First-principles data

Crystal; Symmetry; Functional; Result
strontium molybdate(IV); C2/m; r²SCAN+U shifted to the HSE06 gap; n(589 nm) 1.96
MnFeAlS4; P4122; r²SCAN + SOC; "magnetocrystalline anisotropy constant -0.025 MJ/m³; magneto-crystalline anisotropy energy E_MCA -0.010 meV per magnetic atom"